Simulation summary

Formula, Symmetry, Method, Result
Eu2Ba2Sb2O, "I4/mmm, No. 139", r2SCAN+rVV10, E_f -1.90 eV/atom
Zn4MnOS4, Cm, r2SCAN, electron effective mass m* 0.28 mₑ
MoW4V2, "P1, No. 1", r2SCAN, average Bader charge of V 0.76 e; average Bader charge of W -0.35 e; average Bader charge of Mo -0.11 e
SrCr2O4, Pmmn, r2SCAN+U, electron effective mass along the a axis 1.4 mₑ; effective mass of electrons along the crystallographic b axis 2.4 mₑ; electron effective mass along c 3.0 mₑ
SeAtCl, "P1, No. 1", r2SCAN+rVV10, closest Se–Cl contact distance 2.20 Å; closest Se–Se contact distance 2.39 Å; closest Se–At contact distance 2.70 Å; closest At–Cl contact distance 2.83 Å
Sn3Mg5, "Cmmm, No. 65", r2SCAN, unscreened intraband plasma energy 4.57 eV; unscreened plasma energy (minimum over polarisation directions) 3.95 eV; lowest plasmon frequency 12.67 eV; LSPR quality factor −ε′/ε″ (λ = 633 nm) 0.30; fraction of incident sunlight absorbed by an opaque specimen 33 %; light transmittance τv of a 10 nm layer 12 %
C12H8F12I2N2, "P-1, No. 2", r2SCAN with spin–orbit coupling, energy separation of the spin-split valence bands 0.00 meV; valence-band linear Rashba/Dresselhaus spin-splitting coefficient 0.00 eV Å; conduction-electron spin splitting 0.00 meV; spin-splitting parameter α of the conduction band 0.00 eV Å
C13H12N2O5, "P-1, No. 2", r2SCAN+rVV10, closest C–H contact distance 1.08 Å; closest C–O contact distance 1.21 Å; closest O–N contact distance 1.21 Å; closest C–C contact distance 1.35 Å; closest C–N contact distance 1.37 Å
Ga3InAu4Sr2, "P-4m2, No. 115", r2SCAN, n(Au 5d) per atom summed over filled states 9.6; centroid of the occupied Au 5d PDOS (EF = 0) -5.00 eV; n(In 5s) per atom summed over filled states 1.3; centroid of the occupied In 5s PDOS (EF = 0) -5.65 eV; n(In 5p) per atom summed over filled states 2.4; centroid of the occupied In 5p PDOS (EF = 0) -3.08 eV
Pd4Sb, I4/m, r2SCAN, real part of the relative permittivity at 633 nm -6.5; imaginary part of the dielectric function at 633 nm 16
Y4Ni3In16, P4/mmm, r2SCAN, average Bader volume of Y 17.3 Å3; average Bader volume of Ni 16.0 Å3; average Bader volume of In 25.0 Å3
ZnCrV2, "P4/mmm, No. 123", r2SCAN, n(V 3d) per atom summed over filled states 4.0; centroid of the occupied V 3d PDOS (EF = 0) -1.73 eV; n(Cr 3d) per atom summed over filled states 5.3; centroid of the occupied Cr 3d PDOS (EF = 0) -1.85 eV; n(Zn 3d) per atom summed over filled states 9.9; centroid of the occupied Zn 3d PDOS (EF = 0) -7.24 eV
Al2InP3, "Cc, No. 9", r2SCAN, conduction-band density-of-states effective mass 0.48 mₑ; effective conduction band density of states (300 K) 8.4e+18 per cm³; CB1–CB2 separation 0.53 eV; hole mass 0.61 mₑ; valence-band density-of-states effective mass 1.6 mₑ; effective DOS Nv (T = 300 K) 5e+19 per cm³
TlCsSiSeS2, "C2/m, No. 12", r2SCAN+rVV10 shifted to the HSE06 gap, long-wavelength refractive index 2.24; ε_inf 5.01; optical constant n at 589 nm 2.37; optical birefringence (λ → ∞) 0.113; double refraction for 589 nm light 0.143; reciprocal dispersive power 12
HfS3, "P21/m, No. 11", r2SCAN with spin–orbit coupling, energy separation of the spin-split valence bands 0.00 meV; valence-band linear Rashba/Dresselhaus spin-splitting coefficient 0.00 eV Å; conduction-electron spin splitting 0.00 meV; spin-splitting parameter α of the conduction band 0.00 eV Å
Sn2AlPd4Sr, "R-3m, No. 166", r2SCAN, closest Pd–Al contact distance 2.44 Å; closest Pd–Sn contact distance 2.62 Å; closest Sr–Pd contact distance 3.37 Å